NiCo$_{6}$Al [P4/mmm] / r²SCAN+rVV10 / formation energy -0.09 eV per atom
Li$_{3}$NbO$_{4}$ [I$\bar{4}$2m] / r²SCAN / formation energy -2.65 eV per atom
Co2Pt7 [P-31m] / HSE / formation energy -0.33 eV per atom
ZrMo$_{2}$S$_{8}$ [C2/m] / rev-vdW-DF2 / formation energy -0.64 eV per atom
BaHfSb$_{2}$O$_{8}$ [P$\bar{3}$m1] / optPBE-vdW / formation energy -2.23 eV per atom
CsMg4PAs2 [P4/mmm] / AM05 / formation energy -0.66 eV per atom
Cu$_{2}$HfSSe$_{2}$ [C2/m] / HSE / formation energy -0.96 eV per atom
Cu$_{2}$SiS$_{2}$Te [Imm2] / PET-OMAD-S (machine-learned potential) / formation energy -0.33 eV per atom
Pd$_{7}$LiCu$_{4}$ [Pmm2] / r²SCAN (remark: doubtful: it includes the strain energy of another functional's geometry) / formation energy -0.14 eV per atom
C$_{4}$H$_{12}$I$_{2}$CuN$_{20}$ [P4nc] / r²SCAN+D3(BJ)-ATM / formation energy 0.01 eV per atom
IrRh$_{2}$Co$_{2}$Ni$_{3}$ [Fmmm] / GGA-PBEsol / formation energy 0.05 eV per atom
WTiS$_{4}$ [P$\bar{6}$m2] / RPA@r²SCAN (remark: doubtful: it includes the strain energy of another functional's geometry) / formation energy -1.14 eV per atom
SmAgTe2 [R-3m] / PET-OMat-S (machine-learned potential) / formation energy -0.86 eV per atom
Ge$_{3}$Pb$_{6}$C [R3m] / GGA-PBEsol / formation energy 0.62 eV per atom
Sc$_{4}$O [Cmce] / optPBE-vdW (remark: doubtful: it includes the strain energy of another functional's geometry) / formation energy -1.23 eV per atom
Cr$_{2}$MoMnO$_{8}$ [Cm] / GGA-PBEsol / formation energy -1.85 eV per atom